Computed values

* TS of the oxidative addition RhCl(CO)(g) + HCl(g) → RhHCl2(CO)(g), triplet path: ωB97X-D3(BJ) Cl-H distance (breaking bond) 1.78 Å, Cl-H Mayer bond order (breaking bond) 0.28, Rh-Cl distance (forming bond) 2.32 Å, Rh-Cl Mayer bond order (forming bond) 0.77, Rh-H distance (forming bond) 1.55 Å, Rh-H Mayer bond order (forming bond) 0.67
* oxidative addition reaction Rh(acac)(g) + HCl(g) → RhH(acac)Cl(g), acac: acetylacetonate: ωB97X-D3(BJ) Cl-H distance (reacting bond in the second reactant) 1.28 Å, Cl-H Mayer bond order (reacting bond in the second reactant) 0.99, Hirshfeld charge on the Cl in the second reactant -0.13 e
* TS of the oxidative addition Rh(CH2CHCH2)(CO)2(g) + HCl(g) → RhH(CH2CHCH2)Cl(CO)2(g), singlet path: ωB97X-D3(BJ) Cl-H distance (breaking bond) 1.74 Å, Cl-H Mayer bond order (breaking bond) 0.33, Rh-Cl distance (forming bond) 2.51 Å, Rh-Cl Mayer bond order (forming bond) 0.61, Rh-H distance (forming bond) 1.59 Å, Rh-H Mayer bond order (forming bond) 0.58
* TS of the oxidative addition IrCl(CO)3(g) + HCl(g) → IrHCl2(CO)3(g), singlet path: ωB97X-D3(BJ) Cl-H distance (breaking bond) 1.65 Å, Cl-H Mayer bond order (breaking bond) 0.42, Ir-Cl distance (forming bond) 2.59 Å, Ir-Cl Mayer bond order (forming bond) 0.41, Ir-H distance (forming bond) 1.65 Å, Ir-H Mayer bond order (forming bond) 0.53